{"formula": "clean β-Si3N4(0001) slab", "case": "C atom (in C4H9Si; bonded to 2 H and Si, and to Si of the surface; one of 3 alike) of reacted SiMe4 (split into C4H9Si (on Si) and 3 × H (on N)), surface coverage 0.67 nm⁻²", "xc": "PBEsol ΔSCF on r²SCAN+rVV10 geometries", "remark": "its lab check passed, but had no case like this; the surface is metastable, as it has a lower form; other products may be lower", "binding energy Eb of the carbon 1s level with respect to the vacuum level of the surface without adsorbates (calibrated to one measured line) [eV]": 289.57}
{"formula": "hydroxylated α-Al2O3(1-102) (4.1 terminal OH/nm², 4.1 bridging OH/nm²)", "case": "C atom (bonded to 3 H and C; 3.3 Å above the adsorbate-free surface's top heavy atom) of intact adsorbed acetylacetone (enol), surface coverage 0.82 nm⁻²", "xc": "PBEsol ΔSCF on r²SCAN+rVV10 geometries", "remark": "at best metastable, as a reacted form is lower", "binding energy Eb of the carbon 1s level with respect to the vacuum level of the surface without adsorbates (calibrated to one measured line) [eV]": 290.84}
{"formula": "AlN(0001), with three F for every four top Al atoms", "case": "C atom (bonded to 2 H, C and Zn, and to Al of the surface; C-C 1.57 Å, C-Zn 1.96 Å, C-surface Al 2.20 Å) of intact adsorbed ZnEt2, coverage 1.00 per nm²", "xc": "HSE06 ΔSCF on r²SCAN+rVV10 geometries", "remark": "its lab check passed, but had no case like this; the slab has an unscreened polarization field; the slab's own field lowers the top's lines by roughly 0.55 eV against the substrate's; at best metastable, as a reacted form is lower; a bond of the surface opens", "binding energy Eb of the carbon 1s level with respect to the vacuum level of the surface without adsorbates (calibrated to one measured line) [eV]": 290.33}
{"formula": "hydroxylated (-111) surface of monoclinic ZrO2 with 4.5 bridging OH groups per nm²", "case": "C atom (bonded to H, 2 C and Ru; one of 5 alike) of intact adsorbed RuCpEt(CO)2, surface coverage 0.75 nm⁻²", "xc": "HSE06 ΔSCF on r²SCAN+rVV10 geometries", "remark": "its lab check passed, but had no case like this", "binding energy Eb of the carbon 1s level with respect to the vacuum level of the surface without adsorbates (calibrated to one measured line) [eV]": 290.41}
{"formula": "Si0.5Ge0.5(100)-(2×1), with one H on each dimer atom", "case": "C atom (in C4H9O; bonded to O and 3 C) of reacted tBuOH (split into C4H9O (on Si) and H (on Ge)), coverage 0.82 per nm²", "xc": "HSE06 ΔSCF on r²SCAN+rVV10 geometries", "remark": "one random arrangement of the alloy; other products may be lower", "binding energy Eb of the carbon 1s level with respect to the vacuum level of the surface without adsorbates (calibrated to one measured line) [eV]": 291.42}
{"formula": "Si(100)-(2×1) slab with one NH2 at the same end of every dimer in a row and one H at the opposite end", "case": "C atom (bonded to 3 H and C; one of 3 alike) of intact adsorbed AlEt3, surface coverage 0.85 nm⁻²", "xc": "PBEsol ΔSCF on r²SCAN+rVV10 geometries", "remark": "its lab check passed, but had no case like this", "binding energy Eb of the carbon 1s level with respect to the vacuum level of the surface without adsorbates (calibrated to one measured line) [eV]": 288.53}
{"formula": "bare Mo(110) slab", "case": "C atom (in C2H6FSi; bonded to 3 H and Si, and to Mo of the surface) of reacted SiMe3F (split into C2H6FSi (on Mo) and CH3 (on Mo)), surface coverage 0.89 nm⁻²", "xc": "r²SCAN ΔSCF on r²SCAN+rVV10 geometries", "remark": "its lab check passed, but had no case like this; other products may be lower", "BE(C 1s) relative to the Fermi edge with single-line experimental calibration [eV]": 283.99}
{"formula": "clean β-Ga2O3(010) slab", "case": "C atom (bonded to 3 H and C; C-C 1.49 Å) of intact adsorbed acetylacetone (enol), surface coverage 0.73 nm⁻²", "xc": "HSE06 ΔSCF on r²SCAN+rVV10 geometries", "remark": "its lab check passed, but had no case like this; the surface is metastable, as it has a lower form; at best metastable, as a reacted form is lower; a bond of the surface opens", "binding energy Eb of the carbon 1s level with respect to the vacuum level of the surface without adsorbates (calibrated to one measured line) [eV]": 290.89}
{"formula": "HfO2(-111) (monoclinic, hydroxylated, 2.3 terminal OH + 2.3 bridging OH + 2.3 H2O per nm²)", "case": "C atom (bonded to 3 H and C; one of 4 alike) of intact adsorbed Hf(NEtMe)4, surface coverage 0.76 nm⁻²", "xc": "PBEsol ΔSCF on r²SCAN+rVV10 geometries", "remark": "its lab check passed, but had no case like this; at best metastable, as a reacted form is lower; a bond of the surface opens", "binding energy Eb of the carbon 1s level with respect to the vacuum level of the surface without adsorbates (calibrated to one measured line) [eV]": 289.61}
{"formula": "OH-terminated α-quartz SiO2(0001) with 9.7 OH nm⁻² as geminal silanols", "case": "C atom (in C4H12N, which has no bond to the surface; bonded to 2 H, N and C; one of 2 alike) of reacted HNEt2 (turned into C4H12N (with H from the slab, with no bond to the surface)), surface coverage 0.70 nm⁻²", "xc": "HSE06 ΔSCF on r²SCAN+rVV10 geometries", "remark": "its lab check passed, but had no case like this; other products may be lower", "binding energy Eb of the carbon 1s level with respect to the vacuum level of the surface without adsorbates (calibrated to one measured line) [eV]": 292.51}
{"formula": "clean MgO(100) surface", "case": "C atom (bonded to 3 F and C; C-F 1.33 to 1.37 Å, C-C 1.53 Å) of intact adsorbed hexafluoroacetylacetone (enol), surface coverage 0.71 nm⁻²", "xc": "PBEsol ΔSCF on r²SCAN+rVV10 geometries", "remark": "its lab check passed, but had no case like this; at best metastable, as a reacted form is lower; a bond of the surface opens; less sure, as electrons probably drifted into a level that the hole pulls down", "binding energy Eb of the carbon 1s level with respect to the vacuum level of the surface without adsorbates (calibrated to one measured line) [eV]": 296.35}
{"formula": "bare Cu(111)", "case": "C atom (bonded to H, 2 C and Ru; one of 2 alike) of intact adsorbed tricarbonyl(1,3-cyclohexadiene)ruthenium, coverage 1.14 per nm²", "xc": "RPBE ΔSCF on r²SCAN+rVV10 geometries", "remark": "its lab check passed, but had no case like this; partly dissociated, with a bond stretched by over 18%; at best metastable, as a reacted form is lower", "BE(C 1s) relative to the Fermi edge with single-line experimental calibration [eV]": 284.23}
{"formula": "clean RuAl(110) surface", "case": "C atom (bonded to H and 2 C, and to Ru of the surface; one of 4 alike) of intact adsorbed MgCp2, surface coverage 1.00 nm⁻²", "xc": "PBEsol ΔSCF on r²SCAN+rVV10 geometries", "remark": "its lab check passed, but had no case like this; partly dissociated, with a bond stretched by over 18%; at best metastable, as a reacted form is lower", "BE(C 1s) relative to the Fermi edge with single-line experimental calibration [eV]": 284.07}
{"formula": "bare Pd(111) slab", "case": "C atom (bonded to 3 H and C) of intact adsorbed EtOH, surface coverage 0.95 nm⁻²", "xc": "RPBE ΔSCF on r²SCAN+rVV10 geometries", "BE(C 1s) relative to the Fermi edge with single-line experimental calibration [eV]": 284.30}
{"formula": "clean bixbyite In2O3(111) surface", "case": "C atom (bonded to 2 H, C and S) of intact adsorbed EtSH, surface coverage 0.56 nm⁻²", "xc": "PBEsol ΔSCF on r²SCAN+rVV10 geometries", "remark": "its lab check passed, but had no case like this; at best metastable, as a reacted form is lower", "binding energy Eb of the carbon 1s level with respect to the vacuum level of the surface without adsorbates (calibrated to one measured line) [eV]": 291.19}
{"formula": "hydroxylated wurtzite ZnO(0001), with 5.6 bridging OH per nm²", "case": "C atom (bonded to O and 2 C, and to O of the surface) of intact adsorbed acetylacetone (enol), coverage 0.92 per nm²", "xc": "HSE06 ΔSCF on r²SCAN+rVV10 geometries", "remark": "the slab has an unscreened polarization field; the slab's own field lowers the top's lines by roughly 0.2 eV against the substrate's; at best metastable, as a reacted form is lower; a bond of the surface opens", "binding energy Eb of the carbon 1s level with respect to the vacuum level of the surface without adsorbates (calibrated to one measured line) [eV]": 291.14}
{"formula": "clean GaN(10-10) surface", "case": "C atom (in C3H7O; bonded to 3 H and C; C-C 1.53 Å) of reacted iPrOH (split into C3H7O (on Ga) and H (on N)), surface coverage 1.01 nm⁻²", "xc": "r²SCAN ΔSCF on r²SCAN+rVV10 geometries", "remark": "its lab check passed, but had no case like this; other products may be lower", "binding energy Eb of the carbon 1s level with respect to the vacuum level of the surface without adsorbates (calibrated to one measured line) [eV]": 289.31}
{"formula": "clean TiN(100) surface", "case": "C atom (in C2H5; bonded to 3 H and C) of the adsorbed product of the step GaEt3 → GaEt2* + Et*, surface coverage 0.86 nm⁻²", "xc": "PBEsol ΔSCF on r²SCAN+rVV10 geometries", "remark": "its lab check passed, but had no case like this; the product may have lower forms", "BE(C 1s) relative to the Fermi edge with single-line experimental calibration [eV]": 285.01}
{"formula": "adsorbate-free Ge(100) with buckled Ge-Ge dimers in a p(2×2) arrangement", "case": "C atom (in C8H24N4Ta; bonded to 3 H and N; one of 8 alike) of the adsorbed product of the step Ta(NMe2)5 → Ta(NMe2)4* + NMe2*, surface coverage 0.78 nm⁻²", "xc": "PBEsol ΔSCF on r²SCAN+rVV10 geometries", "remark": "its lab check passed, but had no case like this; the product may have lower forms", "binding energy Eb of the carbon 1s level with respect to the vacuum level of the surface without adsorbates (calibrated to one measured line) [eV]": 290.66}
{"formula": "(0001) face of ruthenium with 25% of its hcp hollows filled by oxygen in a 2×2 superstructure", "case": "C atom (bonded to 2 H, N and C; one of 2 alike) of intact adsorbed SiH3(NEt2), surface coverage 0.99 nm⁻²", "xc": "RPBE ΔSCF on r²SCAN+rVV10 geometries", "remark": "its lab check passed, but had no case like this; at best metastable, as a reacted form is lower; the hole is probably overscreened in this small cell", "BE(C 1s) relative to the Fermi edge with single-line experimental calibration [eV]": 285.72}
{"formula": "am-Ta2O5 with a surface OH concentration of 4.7 per nm²", "case": "C atom (in C7H12NOZr; bonded to 3 H and N; one of 2 alike) of the adsorbed product of the step O-Zr(C5H5)(NMe2)2* + H2O → O-Zr(C5H5)(NMe2)(OH)* + HNMe2 (earlier: ZrCp(NMe2)3 binds at O-H and loses NMe2 as HNMe2), surface coverage 0.79 nm⁻²", "xc": "r²SCAN ΔSCF on r²SCAN+rVV10 geometries", "remark": "its lab check passed, but had no case like this; one small patch, and a learned potential made the glass; the surface is metastable, as it has a lower form; the product may have lower forms", "binding energy Eb of the carbon 1s level with respect to the vacuum level of the surface without adsorbates (calibrated to one measured line) [eV]": 290.47}
{"formula": "orthorhombic Hf0.5Zr0.5O2 between W(001) electrodes with 6.0 more O per nm²", "case": "added C atom (bonded to 4 W at 1.92 to 2.17 Å; in the electrode's outer plane that the polarization points towards) at C on O's site (in the electrode's outer plane that the polarization points towards) in a stack", "xc": "PBEsol ΔSCF on r²SCAN geometries", "remark": "atoms' shifts narrowly missed their lab check; one small model of the interface; the stack has a lower, rebuilt form; atoms move off their sites; the oxide's binding energies are probably too high", "C 1s CEBE (zero at EF, scale calibrated to one measured line) [eV]": 283.08}
{"formula": "pristine anatase TiO2(101)", "case": "C atom (bonded to 3 H and Al; one of 2 alike) of intact adsorbed AlMe2(OiPr), surface coverage 0.86 nm⁻²", "xc": "PBEsol ΔSCF on r²SCAN+rVV10 geometries", "remark": "its lab check passed, but had no case like this", "binding energy Eb of the carbon 1s level with respect to the vacuum level of the surface without adsorbates (calibrated to one measured line) [eV]": 288.52}
{"formula": "amorphous InGaZnO4 with 6.9 OH per nm²", "case": "C atom (bonded to 3 H and N; one of 2 alike) of intact adsorbed (3-dimethylaminopropyl)dimethylindium, coverage 0.86 per nm²", "xc": "r²SCAN ΔSCF on r²SCAN+rVV10 geometries", "remark": "its lab check passed, but had no case like this; one small patch, and a learned potential made the glass; the surface is metastable, as it has a lower form; partly dissociated, with a bond stretched by over 18%; a bond of the surface opens", "binding energy Eb of the carbon 1s level with respect to the vacuum level of the surface without adsorbates (calibrated to one measured line) [eV]": 290.42}
{"formula": "bare Pt(111) slab", "case": "C atom (bonded to O and 2 C, and to Pt of the surface) of intact adsorbed acetylacetone (enol), surface coverage 0.94 nm⁻²", "xc": "RPBE ΔSCF on r²SCAN+rVV10 geometries", "remark": "its lab check passed, but had no case like this", "BE(C 1s) relative to the Fermi edge with single-line experimental calibration [eV]": 285.32}